First-principles data

Formula  System  Method  Remark  Shortest interfacial Ir–Al bond, adsorbate Ir to surface Al [Å]  Shortest Ir(adsorbate)–Ir(surface) bond length [Å]
atomic Ir adsorbed on Al/Ir-terminated IrAl(110) precovered with 6.8 Al(CH3) per nm²  1.02 nm² cell  rev-vdW-DF2  the layer rearranges into a higher form than its reference, and a lower one may exist  2.40  2.91